Calculated properties

aqueous cleavage of the Si-O bond of Si(CH3)2(CH2OC(O)(C(CH3)(=CH2)))-OCH3 by OH⁻, 1 M etchant, 3 more waters treated explicitly, associative channel by LC-ωPBE-D3(BJ)/SMD//B3LYP-D4 (remark: this method missed its lab check) => ΔG‡(25 °C, largest rise from reactants or any earlier minimum) 61.3 kJ mol⁻¹, log10 of the Eyring rate constant per bond (s⁻¹) at 25 °C and 1 M etchant 2.1
(2×1)-reconstructed Si(100) surface with each dimer atom capped by one F, Ga atom (in C2H6Ga; bonded to 2 C, and to Si of the surface) of reacted GaMe3 (split into C2H6Ga (on Si) and CH3 (on Si)), adsorption density 0.85 nm⁻² by PBEsol ΔSCF on r²SCAN+rVV10 geometries (remark: its lab check passed, but had no case like this; its calibration, in a metal, may not carry over; other products may be lower) => gallium 2p3/2 ionisation energy referred to the adsorbate-free surface's vacuum level after calibration against a single measured line 1122.68 eV
bare W(110), O atom (bonded to 3 W of the surface; one of 2 alike) of reacted O2 (split into 2 × O (on W)), coverage 0.88 per nm² by r²SCAN+rVV10 (remark: other products may be lower) => shortest adsorbate–surface O–W distance 2.03 angstrom, d_max(O–W_surf) 2.08 angstrom, vertical distance above the highest heavy atom of the adsorbate-free surface 1.2 angstrom
interstitial N₂ in amorphous In-Ga-O (In:Ga = 2:1), located by a void, where at net charge 0 it sits as N₂ in molecular form, one N free of metal bonds and the other forming a 2.35 Å In–N bond, electron chemical potential at the CBM, referred to gaseous N₂ by HSE06 hybrid DFT (remark: a learned potential made the glass; not checked against measurements; without dispersion; one site in one model) => E_form, charge state 0 1.49 eV
gas-phase dissociative ionization e⁻ + Hmmp → CH3OCH2C(CH3)OH⁺ + CH3 + 2 e⁻, parent molecule: 1-methoxy-2-methyl-2-propanol by r²SCAN-D4//ωB97X-D3(BJ) => E_th (thermochemical, 0 K) 9.22 eV
an O vacancy near the interface of amorphous Al2O3 on bixbyite In2O3(001), 2.5 Å into the bixbyite In2O3 from interface 2, total charge 0, reaction: the O vacancy + H2 → 2 H on its cations by RPBE (remark: one path at one site in one model; not checked against measurements) => energy barrier from the initial state to the transition state 0.50 eV, activation energy of the reverse reaction 1.05 eV, reaction energy -0.56 eV
gas-phase ligand exchange Rh(C2H4)2(acac) + AlH3 → RhH(C2H4)2 + AlH2(acac), acac: acetylacetonate by ωB97M-V//ωB97X-D3(BJ) => Eckart κ(T) for the highest transition state at T = 100 °C 1, Eckart κ(T) for the highest transition state at T = 200 °C 1, Eckart κ(T) for the highest transition state at T = 300 °C 1, Eckart κ(T) for the highest transition state at T = 400 °C 1
CoCp2 adsorbed on Ru(0001), with a quarter layer of O in hcp hollows (2×2), molecularly adsorbed at 0.99 per nm² by vdW-DF2 (remark: not checked against measurements) => binding energy to the surface (negative if bound) -1.16 eV
a-InGaZnO₄ at a low density of 5.24 g/cm³, Ga atom (bonded to 4 O; 2.79 Å from the defect) at an O vacancy holding one H (charge -1; as H on metal; the missing O was bonded to 2 In and 2 Zn; nearest metals In at 1.7 Å, Zn at 1.8 Å, In at 2.1 Å, Zn at 2.3 Å and Ga at 3.4 Å) by HSE06 on r²SCAN geometries (remark: such values missed their lab check; a learned potential made the glass; it may ionize in a larger cell; metals trap two of the electrons, and in HSE06 such forms are almost never as stable as charge +1) => ⁷¹Ga QCC (C_Q) 15.8 MHz
Pt(111) with adsorbed PtO₂ by rev-vdW-DF2 => shortest Pt_ads–Pt_surf distance 2.61 angstrom, shortest adsorbate-to-substrate O–Pt bond distance 1.98 angstrom, maximum Pt-O bond length within the adsorbate 1.89 angstrom
gas-phase reaction Nb(NMe2)5 + H2O → Nb(NMe2)4(OH) + HNMe2 by ωB97M-V//PBE0-D3(BJ) (remark: not checked against measurements; the reactants first form a complex; the barrier from the reactants' complex may be much higher) => Δ‡H (one step, 298 K, from separated reactants) -7.9 kJ mol⁻¹, ΔG‡ (298 K, 1 bar), one step, relative to separated reactants 41 kJ mol⁻¹, ΔG‡ (500 K, 1 bar), one step, relative to separated reactants 74 kJ mol⁻¹, ΔG‡ (700 K, 1 bar), one step, relative to separated reactants 108 kJ mol⁻¹
hafnium zirconium oxide HfZrO₄ (Pc, No. 7), pair made of hydrogen at an interstitial site and carbon at the oxygen position (Hᵢ–C_O), polar orthorhombic phase, Hf and Zr in alternate (001) planes, charge -1, on the O site with 2 Hf at 2.12 to 2.24 Å and 2 Zr at 2.15 to 2.26 Å, atom: C with 1 H at 1.10 Å, 2 Hf at 2.18 to 2.20 Å, 2 Zr at 2.20 to 2.22 Å and 6 O at 2.62 to 2.82 Å, part of the defect by HSE06 ΔSCF on r²SCAN geometries (remark: such values missed their lab check) => C 1s binding energy minus that of carbon substituting for oxygen in charge state -2 1.13 eV
aluminum nitride AlN, arsenic at the nitrogen position (As_N), charge +2, spin 1, about Cs symmetry, nucleus: N with 4 Al at 1.86 to 1.92 Å, 3.01 Å from the atom with the most spin, mean of 2 alike by PBEsol on HSE06 geometries => isotropic part of the nitrogen-14 hyperfine tensor 4.39 MHz, ¹⁴N dipolar HFCC A_dip (A∥ = A_iso + 2A_dip) 2.83 MHz, ¹⁴N nuclear quadrupole coupling constant -0.40 MHz, net unpaired spin inside the atomic Voronoi polyhedron 0.111 electrons
aqueous-phase Si-C bond scission by acidic hydrolysis (H₃O⁺) in the SiF₃-CH₂SiH₃ cluster model of SiC or SiCO, 1 M etchant, 3 more waters treated explicitly, associative channel by B3LYP-D4/C-PCM (remark: this method missed its lab check; probably too high, as the hydronium must stay beside the bond) => Gibbs free energy increase at 25 °C between the two points that define the ωB97M-V barrier 191.7 kJ mol⁻¹
the aqueous cleavage of the Mo-O bond of MoO2(OH)-OMoO2OH (a cluster model of MoO3) by HF, 3 further explicit waters, etchant at 1 mol/L, a path on which the metal first binds the new group by PBE0-D3(BJ)/SMD//B3LYP-D4 (remark: this method missed its lab check; includes the metal's uptake of water; the metal may hold too few waters; forms with a further bridge, which can be much lower, were left out) => free energy of the pre-reaction complex with respect to the isolated reactants at 25 °C 2.6 kJ mol⁻¹, free energy of TS1 (Mo–F formation with H transfer) relative to the isolated reactants at 25 °C 18.7 kJ mol⁻¹, intermediate free energy referenced to the free reactants (bond not yet broken, entering group other than water bonded to the metal, 25 °C) -15.1 kJ mol⁻¹, Gibbs free energy of TS2 (Mo–O bond cleavage) relative to the separated reactants at 25 °C 27.0 kJ mol⁻¹, Gibbs free energy of the product complex relative to the separated reactants at 25 °C 3.3 kJ mol⁻¹
alpha-GeTe (R3m, No. 160), iodine at the tellurium position (I_Te), Δμ_i = 0 for all elements, relative to the elemental phases by HSE06 hybrid DFT (remark: not checked against measurements) => formation energy ΔE_f with the Fermi level at the center of the bandgap 0.59 eV, energetically most favorable charge state, Fermi level halfway between VBM and CBM 1 e, E_form at the VBM (q = +1) 0.22 eV